Simulation summary

Q: What does r2SCAN+rVV10 give for cubic Fr$_{2}$TlCuI$_{6}$ in Fm-3m, cubic?
A: The V/N is 40.1 Å³/atom.

Q: What does r²SCAN give for tetragonal SrFe$_{4}$Si$_{6}$ in I-42m, tetragonal?
A: The V/N is 14.5 Å³/atom.

Task: estimate the r²SCAN result for monoclinic Li$_{3}$PuTi$_{2}$S$_{6}$ in C2/m, monoclinic.
Answer: V/N 18.0 Å³/atom

Q: What does r²SCAN give for monoclinic Na$_{3}$U$_{2}$VS$_{6}$ in C2/m, monoclinic?
A: The V/N is 22.1 Å³/atom.